formula	symmetry	theory	energy relative to the P-6m2 order with 35% unlike pairs [meV/atom]
MoSSe	P3m1	r2SCAN+D3(BJ)	-2.220